According to ωB97X-V, the reactant complex of the gas-phase abstraction Co(Me-amd)2 + OH → Co(CH3NC(CH3)NCH2)(Me-amd) + H2O (triplet; Me-amd: N,N'-dimethylacetamidinate) has a Co-O distance (additional bond between the two reactants) of 1.78 Å, a Co-O Mayer bond order (additional bond between the two reactants) of 1.12, a total Hirshfeld charge on the first reactant's atoms of 0.25 e and a net spin population on the first reactant's atoms of 1.89.